Simulation summary

## WTlRbCl$_{6}$ (space group P-31c, #163)
r2SCAN+U+rVV10 results
NN W–Cl separation: 2.40 Å
NN Tl–Cl separation: 3.19 Å
NN Rb–Cl separation: 3.26 Å

## Ag$_{6}$IrBa$_{12}$ (space group R-3, #148)
r2SCAN results
NN Ba–Ir separation: 3.03 Å
NN Ba–Ag separation: 3.27 Å

## ScNiBN (space group P4/nmm)
r2SCAN results
NN B–N separation: 1.44 Å
NN Ni–B separation: 2.06 Å
NN Sc–N separation: 2.14 Å

## Zn$_{2}$Ag$_{3}$F$_{7}$ (space group I4/mmm, #139)
r2SCAN results
NN Zn–F separation: 1.98 Å
NN Ag–F separation: 2.27 Å

## RbSeO$_{2}$F (space group P2$_{1}$/m, #11)
r2SCAN results
NN Se–O separation: 1.64 Å
NN Se–F separation: 1.89 Å
NN Rb–O separation: 2.94 Å

## Gd2TcGa6 (space group Fm-3m)
r2SCAN results
NN Tc–Ga separation: 2.51 Å
NN Gd–Ga separation: 3.12 Å

## NaTl (space group P63/mmc)
r2SCAN results
shortest Tl–Tl bond length: 2.98 Å
NN Na–Tl separation: 3.39 Å

## GaRhRuSi (space group F-43m, #216)
r2SCAN results
NN Rh–Ga separation: 2.56 Å
NN Ru–Ga separation: 2.56 Å
NN Ru–Si separation: 2.56 Å

## Li(NH3)2NH2 (space group C2221)
r2SCAN+rVV10 results
NN N–H separation: 1.02 Å
NN Li–N separation: 2.04 Å

## CdMgLi$_{2}$As$_{2}$ (space group P-4m2, #115)
r2SCAN results
NN Li–As separation: 2.66 Å
NN Mg–As separation: 2.66 Å
NN Cd–As separation: 2.72 Å

## Y2Ga2Sn (space group P4/mbm)
r2SCAN results
shortest Ga–Ga bond length: 2.49 Å
NN Ga–Sn separation: 2.86 Å
NN Y–Ga separation: 3.02 Å

## Mg6Ga5Ge (space group Cmmm)
r2SCAN results
NN Mg–Ga separation: 2.90 Å
NN Mg–Ge separation: 2.90 Å